B1 MgO, +1.6% [001] uniaxial strain, lateral dimensions fixed | PBE | effective mass of electrons: 0.34 m_0
Al$_3$P$_2$Sb in I-4m2, No. 119, +1.6% (001) biaxial strain, out-of-plane dimension fixed | PBE+D3 (remark: doubtful) | effective mass of electrons: 0.25 m_0
HgNa$_2$O$_2$ in I4/mmm, No. 139, (001) in-plane biaxial strain of -1.5% | PBE+D3(BJ) (remark: doubtful) | effective mass of electrons: 0.55 m_0
sphalerite-type CdTe, (001) in-plane biaxial strain of +1% | PBEsol | effective mass of electrons: 0.05 m_0 [observed: unstrained CdTe (zincblende, F-43m): electron mass 0.1 m_e (300 K)]
cubic GaP, (001) in-plane biaxial strain of -0.8% | PBEsol | effective mass of electrons: 0.30 m_0 [observed: unstrained GaP (zincblende, F-43m): electron mass 0.35 m_e (X minimum)]
CdSnO3 in R-3, on the lattice of CdTiO3 | LDA | effective mass of electrons: 0.23 m_0
GeSiO4 in I-4 | PBEsol | effective mass of electrons: 0.55 m_0
AlIn$_2$As$_3$ in Imm2, No. 44 | revTPSS | effective mass of electrons: 0.04 m_0
LiH in Fm-3m | GLLB-SC | effective mass of electrons: 0.38 m_0
hexagonal La$_2$O$_2$S, +2.4% (0001) biaxial strain, out-of-plane dimension fixed | PBE+D3(BJ) | effective mass of electrons: 1.05 m_0
ZnMgSe$_2$ in P6$_3$mc, No. 186 | PBE | effective mass of electrons: 0.13 m_0
HfSiC$_2$ in R3m, No. 160, (0001) in-plane biaxial strain of -1.2% | SCAN (remark: doubtful) | effective mass of electrons: 0.60 m_0
KYSe2 in R-3m | r2SCAN | effective mass of electrons: 0.55 m_0
Na3As-type Na$_3$Sb, (0001) in-plane biaxial strain of -1% | rSCAN | effective mass of electrons: 0.11 m_0
AgNaBr$_2$ in P4/mmm, No. 123 | PBEsol | effective mass of electrons: 0.22 m_0
Sn$_2$GeSi in P-4m2, No. 115 | r2SCAN (remark: doubtful: the gap is so narrow that the bands may be inverted) | effective mass of electrons: 0.11 m_0